## bromine-assisted abstraction N₂H₄* + Br* → NH₂NH* + HBr* on Mo(321) precovered with 6.3 Br per nm², 1.11 nm² surface supercell
r2SCAN+rVV10//rev-vdW-DF2 results
remark: the same calculation in rev-vdW-DF2 missed its lab check on clean surfaces' barriers; the layer rearranges into a higher form than its reference, and a lower one may exist; it binds differently on the clean surface
change in transition-state energy from the clean surface, with both energies relative to the gas: 1.08 eV

## the reaction Ru(C2H5)Cp(CO)2* → Ru(C2H5)(CO)2* + (Cp)* on Ru(0001) precovered with 1.9 (Cp) per nm², 1.59 nm² cell
rev-vdW-DF2 results
remark: this method missed its lab check on clean surfaces' barriers; DFT didn't follow the whole path; the clean surface's value is doubtful; it binds differently on the clean surface
change in transition-state energy from the clean surface, with both energies relative to the gas: 0.34 eV